Calculated properties

* monoclinic H1 I3 (P2_1/m), at 4.5 GPa: MGGAC calculated band gap 0.88 eV
* TaV8Mo (C2/m): MS-B86bl calculated band gap 0.00 eV
* rhombohedral Ba1 F6 V1 (R-3m): HSE06 calculated band gap 3.24 eV
* trigonal Hf3 S4 Se1 Te1 (P3m1), +1.6% biaxial strain in the (0001) plane: rev-vdW-DF2 calculated band gap 0.00 eV